compound, case, functional, remark, result
a-InGaO (In:Ga = 3:1), "O atom (bonded to 4 In at 2.10 to 2.23 Å), defect-free, melt-quenched sample 8", r²SCAN with semicore states, such values missed their lab check; a learned potential made the glass, NQCC C_Q for ¹⁷O -2.61 MHz
reaction N2H4* → 2 NH2* on Ru(10-15) precovered with 1.2 dmpd per nm², "1.69 nm² cell, dmpd: 2,4-dimethylpentadienyl", r²SCAN+rVV10//rev-vdW-DF2, the same calculation in rev-vdW-DF2 missed its lab check on clean surfaces' barriers; the clean surface's cell may differ in width, "transition-state energy relative to that on the clean surface, both referenced to the gas phase 0.57 eV"